First-principles data

Crystal & Symmetry & Method & 450 nm reflectance [%] & 550 nm reflectance [%] & 633 nm reflectance [%] & 650 nm reflectance [%] \\
\hline
Sr2Rh2Sb & C2/c & r2SCAN & 46 & 49 & 54 & 55 \\
Ir$_3$Se$_2$Te$_4$ & C2/m, monoclinic & r2SCAN & 49 & 46 & 44 & 43 \\
Cu$_7$La$_2$Zn$_3$ & P2/m, monoclinic & r2SCAN & 45 & 56 & 74 & 76 \\
MgRuSi & Pnma & r2SCAN & 42 & 51 & 56 & 57 \\
Li$_3$Pb & Fm$\bar{3}$m, cubic & r2SCAN & 38 & 7 & 58 & 68 \\
AuCu$_6$Si$_2$ & C2/m, monoclinic & r2SCAN & 52 & 54 & 54 & 55 \\
Sc4GaS2 & Cmcm & r2SCAN & 40 & 47 & 50 & 49 \\
Ca$_2$Pd$_2$Si & Fdd2, orthorhombic & r2SCAN & 47 & 55 & 58 & 59 \\
Ag$_2$BaZn$_3$ & C2/m, monoclinic & r2SCAN & 61 & 68 & 71 & 71 \\
CuPt$_2$ & Pnma, orthorhombic & r2SCAN & 64 & 69 & 72 & 73 \\
SrPdPtBi2 & P21/m & r2SCAN+rVV10 & 38 & 46 & 52 & 53 \\
Ti2TaMo & F-43m & r2SCAN & 47 & 51 & 54 & 55 \\
AgBaIn$_4$Pd$_2$ & R$\bar{3}$m, rhombohedral & r2SCAN & 42 & 52 & 59 & 60 \\
CuGe$_3$La$_2$ & Fmmm, orthorhombic & r2SCAN & 45 & 45 & 51 & 52 \\
Sc3Rh5 & Cmmm & r2SCAN & 48 & 52 & 55 & 55 \\
Ta$_3$W$_{13}$ & Amm2, orthorhombic & r2SCAN & 52 & 54 & 58 & 58 \\
Ca$_4$F$_2$Sb$_3$Sr$_2$ & I4/mmm, tetragonal & r2SCAN+rVV10 & 33 & 26 & 20 & 19 \\
CaGa$_9$Mn$_2$ & P6/mmm, hexagonal & r2SCAN & 62 & 56 & 60 & 59 \\
Al$_5$CuMo$_2$ & P4/mmm, tetragonal & r2SCAN & 51 & 49 & 50 & 50 \\
La2Ni3PdGa2 & P3m1 & r2SCAN & 49 & 55 & 54 & 52 \\
Hf2ZrP & Cmcm & r2SCAN & 46 & 52 & 54 & 55 \\
BaGa$_2$Sn$_2$ & I4/mmm, tetragonal & r2SCAN & 63 & 60 & 60 & 60 \\
AlSc & Pbam, orthorhombic & r2SCAN & 55 & 55 & 56 & 56 \\
As$_3$La$_8$PTe$_4$ & R$\bar{3}$m, rhombohedral & r2SCAN+rVV10 & 28 & 28 & 21 & 19 \\
F$_9$FrZn$_3$ & P6/mmm, hexagonal & r2SCAN & 16 & 35 & 41 & 40 \\
CuIr$_8$Y$_3$ & R3m, rhombohedral & r2SCAN & 66 & 69 & 69 & 69 \\
MnZnGa2 & P4/mmm & r2SCAN & 64 & 62 & 65 & 65 \\
Ni2GaAl2 & P-3m1 & r2SCAN & 42 & 46 & 50 & 50 \\
MgNi$_3$Si$_2$ & P6/mmm, hexagonal & r2SCAN & 46 & 58 & 60 & 59 \\
PdPtScTi & F$\bar{4}$3m, cubic & r2SCAN & 24 & 44 & 61 & 63 \\
AgAl$_2$Ir$_2$MnTi$_2$ & P$\bar{4}$m2, tetragonal & r2SCAN & 52 & 55 & 49 & 49 \\
ordered Ta$_{0.75}$Nb$_{0.25}$Zn$_2$ & P3m1, trigonal & r2SCAN & 48 & 50 & 59 & 60 \\